Simulation summary

formula  case  theory  remark  result
bare (10-10) β-Si3N4  C atom (in CH3Al; bonded to 3 H and Al) of reacted AlMe2Cl (split into CH3Al (on N), CH3 (on Si) and Cl (on Si)), coverage 0.76 × 10¹⁴ cm⁻²  r²SCAN+rVV10  other products may be lower  C-H bond distance 1.09 Å; C-Al bond distance 1.92 Å; z coordinate relative to the highest non-hydrogen atom of the slab without adsorbate 3.0 Å
bare Ru(0001)  C atom (in C5H4; bonded to H and 2 C, and to Ru of the surface; C-C 1.47 to 1.48 Å, C-surface Ru 2.10 Å; one of 2 alike) of the adsorbed product of the step C5H5* → C5H4* + H* (earlier: Cp is adsorbed alone), coverage 0.99 per nm²  r²SCAN+rVV10  the product may have lower forms  C-H bond distance 1.08 Å; z coordinate relative to the highest non-hydrogen atom of the slab without adsorbate 2.0 Å
gaseous (benzene)(1,3-cyclohexadiene)ruthenium (Ru(C6H6)(chd))  C atom (bonded to H, 2 C and Ru; C-C 1.41 to 1.42 Å, C-Ru 2.24 Å; one of 6 alike), single molecule in vacuum  r²SCAN+rVV10  -  C-H bond distance 1.08 Å
hydroxylated monoclinic HfO2(-111), with 2.3 terminal OH and 2.3 bridging OH per nm²  C atom (in C6H17HfN2; bonded to 2 H, N and C; one of 2 alike) of the adsorbed product of the step O-Hf(NEtMe)3* → O-HfH(NEtMe)2* + MeN=CHMe (earlier: Hf(NEtMe)4 binds at O-H and loses NEtMe as HNEtMe), coverage 0.76 per nm²  r²SCAN+rVV10  the product may have lower forms  C-H bond distance 1.10 Å; C-N bond distance 1.45 Å; r(C-C) 1.52 Å; z coordinate relative to the highest non-hydrogen atom of the slab without adsorbate 3.8 Å
silanol-terminated SiO2 (α-cristobalite, (101) face) with 4.9 single ≡Si–OH sites per nm²  C atom (in C8H21HfN2O2; bonded to 3 H and C; one of 2 alike) of the adsorbed product of the step O-Hf(NEtMe)3* + glycol → O-Hf(NEtMe)2(OCH2CH2OH)* + HNEtMe (earlier: Hf(NEtMe)4 binds at O-H and loses NEtMe as HNEtMe), coverage 0.61 × 10¹⁴ cm⁻²  r²SCAN+rVV10  the product may have lower forms  C-H bond distance 1.09 Å; r(C-C) 1.52 Å; z coordinate relative to the highest non-hydrogen atom of the slab without adsorbate 1.7 Å
Ir(111), with a quarter layer of O in fcc hollows (2×2)  C atom (in C14H17Ru; bonded to 2 H and C, and to Ir of the surface) of the adsorbed product of the step Ru(EtCp)2 → C14H17Ru* + H* (Ru(EtCp)2 dissociates at a C-H bond of an ethyl's CH3), coverage 0.98 per nm²  r²SCAN+rVV10  the product may have lower forms  C-H bond distance 1.09 Å; r(C-C) 1.53 Å; d(C–Ir_surf) 2.11 Å; z coordinate relative to the highest non-hydrogen atom of the slab without adsorbate 1.0 Å
dimerized (100) surface of Si0.5Ge0.5 with (2×1) periodicity and one hydrogen atom adsorbed on each dimer atom  C atom (in C12H15Ru; bonded to H and 2 C; one of 3 alike) of reacted (benzene)(1,3-cyclohexadiene)ruthenium (turned into C12H15Ru (with H from the slab, on Si)), coverage 0.82 × 10¹⁴ cm⁻²  r²SCAN+rVV10  one random arrangement of the alloy; other products may be lower  C-H bond distance 1.08 Å; smallest bond length d(C–C) 1.39 Å; upper end of the C–C bond-length range 1.40 Å; z coordinate relative to the highest non-hydrogen atom of the slab without adsorbate 4.1 Å
clean (110) surface of molybdenum  C atom (in C8H10O2Ru; bonded to 2 H, C and Ru; one of 2 alike) of the adsorbed product of the step Ru(dmbd)(CO)3 → Ru(dmbd)(CO)2* + CO* (dmbd = 2,3-dimethylbutadiene), coverage 0.89 × 10¹⁴ cm⁻²  r²SCAN+rVV10  the product may have lower forms  C-H bond distance 1.08 Å; r(C-C) 1.43 Å; C-Ru bond distance 2.17 Å; z coordinate relative to the highest non-hydrogen atom of the slab without adsorbate 4.0 Å
pristine TiN(100)  C atom (bonded to 3 H and S) of intact adsorbed MeSO3H, coverage 0.86 × 10¹⁴ cm⁻²  r²SCAN+rVV10  at best metastable, as a reacted form is lower  C-H bond distance 1.09 Å; C-S bond distance 1.75 Å; z coordinate relative to the highest non-hydrogen atom of the slab without adsorbate 3.4 Å
amorphous InGaZnO4 with 6.9 OH per nm²  C atom (in C3H8AlO2; bonded to H, O and 2 C) of the adsorbed product of the step O-AlMe(OiPr)* + H2O → O-Al(OH)(OiPr)* + CH4 (earlier: AlMe2(OiPr) monomer binds at O-H and loses Me as CH4), coverage 0.86 per nm²  r²SCAN+rVV10  one small patch, and a learned potential made the glass; the surface is metastable, as it has a lower form; the product may have lower forms  C-H bond distance 1.09 Å; C-O bond distance 1.46 Å; smallest bond length d(C–C) 1.51 Å; upper end of the C–C bond-length range 1.52 Å; z coordinate relative to the highest non-hydrogen atom of the slab without adsorbate 1.5 Å
bare W(110)  C atom (in C10H9ClHf; bonded to H, 2 C and Hf, and to W of the surface; one of 2 alike) of reacted HfCp2Cl2 (split into C10H9ClHf (on W), H (on W) and Cl (on W)), coverage 0.88 per nm²  r²SCAN+rVV10  other products may be lower  C-H bond distance 1.12 Å; smallest bond length d(C–C) 1.42 Å; upper end of the C–C bond-length range 1.43 Å; C-Hf bond distance 2.47 Å; d(C–W_surf) 2.65 Å; z coordinate relative to the highest non-hydrogen atom of the slab without adsorbate 2.8 Å
bare CoSi2(111) slab whose topmost trilayer is Si–Co–Si  C atom (in C6H16NSi; bonded to H, N and 2 C; one of 2 alike) of reacted SiH3(NiPr2) (split into C6H16NSi (on Co and Si) and H (on Co and Si)), coverage 0.91 × 10¹⁴ cm⁻²  r²SCAN+rVV10  other products may be lower  C-H bond distance 1.09 Å; C-N bond distance 1.51 Å; r(C-C) 1.53 Å; z coordinate relative to the highest non-hydrogen atom of the slab without adsorbate 2.6 Å